First-principles data

When tantalum trialuminide in #139 (D0₂₂, ideal tension in [101], relaxed transverse and shear stresses) is calculated with r²SCAN, the true stress at 1% tensile strain is 2.69 GPa, the true stress at 2.5% tensile strain is 6.37 GPa, the true stress at 5% tensile strain is 11.6 GPa, the true stress at 7.5% tensile strain is 15.7 GPa, the true stress at 10% tensile strain is 18.6 GPa and the true stress at 12.5% tensile strain is 20.5 GPa.
We ran dielectric-dependent range-separated hybrid r2SCAN on substitutional Si on the Sn site in freestanding SnO monolayer (remark: the defect holds the carrier little better than the perfect sheet does; the same atoms are lower as another defect; an unsure charge correction; such values missed their lab check) and found that its ε(1−/2−) − E_v is 4.66 eV, its E_c − ε(1−/2−) is 0.96 eV and its absolute (-1/-2) transition level (vacuum level = 0) is -2.39 eV.
When the ligand transfer F* + Hacac → acac* + HF, which hands acac to a top In atom (originally bonded to 3 O and 3 F) on fluorine-terminated bixbyite-type In₂O₃(111) with a F surface density of 3.4 nm⁻² (surface area of 1.78 nm² per cell) is calculated with RPBE//r2SCAN+rVV10 (remark: not checked against measurements), the lowest bound-state energy found, referenced to the separated reactants is 0.14 eV.
We ran r2SCAN+rVV10 on rev-vdW-DF2 geometries on an ordered monolayer of the carboxylic acid C7H6O2 (R-COOH → RCOO* + H*, R = phenyl, H* on a surface anion) on clean GaN(101̄0) surface (remark: this kind of calculation missed its lab check) and found that its most favourable monolayer density in terms of energy per molecule (of 2.43, 3.04 and 4.06) is 3.04 molecules/nm².
We ran optB88-vdW//rev-vdW-DF2 on NH₃ on Cl-precovered Ru(0001) (6.9 Cl/nm²) (in-plane cell area 1.02 nm²) (remark: the same calculation in rev-vdW-DF2 missed its lab check on clean surfaces) and found that its adsorption energy (negative values indicate binding) is -1.19 eV and its change in adsorbate binding energy from the clean surface (positive = weakened, negative = strengthened) is -0.02 eV.
When the reaction N2H4 → NHNH2* + H* (dissociative adsorption) on bare Nb(110) (1.23 nm² cell) is calculated with RPBE//r2SCAN+rVV10 (remark: r2SCAN+rVV10 missed its lab check on barriers), the energy barrier measured from the adsorbed state is 0.55 eV, the ΔE_TS with reactants at infinite separation as reference is -0.28 eV and the backward reaction barrier is 1.55 eV.
When MgZnO₂:Ce (Pmc2₁, No. 26) with Ce substituting for 3.12% of the Mg (6.6×10²⁰ cm⁻³) (ordered alloy supercell, periodic charge-neutral doping, pristine r2SCAN lattice constants, SOC not included) is calculated with TASK on r2SCAN geometries (remark: not checked against measurements), the v_doped/v_undoped (band velocity at the Fermi surface, supercell folding corrected) is 0.92, the Fermi-surface spectral weight of the unfolded band is 84 %, the fraction of the band's weight on cerium at the Fermi surface is 15 % and the pre-doping band weight on the replaced atom at E_F is 0.3 %.
We ran GGA-PBEsol on the band of the symmetric C-H stretch of CH3 bonded to Si (3 modes per cell) at the reacting site after the step N-H* + SiMe3(NMe2) → N-SiMe3* + HNMe2 on β-Si₃N₄(101̄0) covered with NH₂ (4.5 nm⁻²) and NH (4.5 nm⁻²) (in-plane cell area of 1.3 nm²) (remark: not checked against measurements; the product may have lower forms) and found that its out-of-plane IR intensity per cell is 4.1 km/mol.
We ran r²SCAN on Ge (Fd-3m) with Mn on 1.56% of the Ge sites (6.8×10²⁰ cm⁻³) (periodic array of neutral dopants, at the undoped r2SCAN lattice, no spin-orbit coupling, conduction band edge taken at L) (remark: not checked against measurements; its carriers are neither clearly free nor bound; the valence band edge is ill-defined) and found that its calculated average energy above E_v of the dopant-induced gap band in the majority-spin channel is 0.18 eV, its calculated energy of the in-gap impurity band bottom in the majority-spin channel with respect to the valence band edge is 0.00 eV, its calculated top of the spin-up (majority) in-gap impurity band, referenced to the valence band top is 0.45 eV, its occupation of the spin-up (majority) impurity band in the bandgap is 0.0 %, its in-gap IB weight on Mn (majority spin, ↑) is 16 % and its fraction of the majority-spin in-gap impurity band localized on the nearest neighbors of Mn is 23 %.
When rutile TiO2 with 1 Ce for Ti in 16 formula units (stress-free, space group Cm, the ideal rutile cell's axes a ≤ b) is calculated with GGA-PBEsol (remark: not checked against measurements; the rutile cell can't hold a distortion that may lower it; functionals disagree on how polar it is; the cell is polar, so this may be a frozen ferroelectric's response; its symmetry isn't settled; undoped rutile TiO2 comes out much too soft; includes local shifts around the defects), the P_ionic from formal oxidation states is 16.5 μC cm⁻².
We ran optB88-vdW//rev-vdW-DF2 on the SiHI₂–H bond-breaking step SiH₂I₂* → SiHI₂* + H* on Ni-terminated δ-Ni₂Si(100) (b < a < c) with 13.4 Si nm⁻² preadsorbed (in-plane cell area 1.05 nm²) (remark: the same calculation in rev-vdW-DF2 missed its lab check on clean surfaces' barriers; the surface itself rearranges; it binds differently on the clean surface) and found that its ΔE_a,app (covered − clean), with gas-phase reference states is 2.08 eV.
We ran HSE06-D3(BJ)//r2SCAN+rVV10 with a CCSD(T) cluster correction on the etch step (*O)SiF2(CH3) + HF(g) → *OH + SiF3(CH3)(g) (HF breaking the last Si-O back bond) on α-cristobalite SiO2(101) with 4.9 single silanols per nm² (1.63 nm² cell) (remark: not checked against measurements) and found that its reactant adsorption energy (negative if bound) is -0.54 eV, its overall reaction energy (isolated reactants to isolated products) is 0.02 eV, its E(adsorbed products) − E(separated reactants) is -0.31 eV and its desorption energy of the gas-phase product is 0.34 eV.